DFT results

According to r2SCAN molecular dynamics, the recoil ejection of Mo from the surface of clean Mo(110) surface after addition of 10.7 H/nm² (Mo given 8.651 eV along the outward surface normal, 10 Mo-Mo and 3 Mo-H bonds to the rest of the surface, Δz = 1.06 Å below the highest atom, 0.84 nm² cell, 0 K, single run) has a force pulling the Mo atom back toward the surface at 13.95 fs of 2.99 eV/Å, a force pulling the Mo atom back toward the surface at 27.15 fs of 2.51 eV/Å, a force pulling the Mo atom back toward the surface at 42.55 fs of 2.47 eV/Å, a force pulling the Mo atom back toward the surface at 57.95 fs of 2.49 eV/Å, a force pulling the Mo atom back toward the surface at 77.75 fs of 2.18 eV/Å and a force pulling the Mo atom back toward the surface at 104.15 fs of 1.56 eV/Å.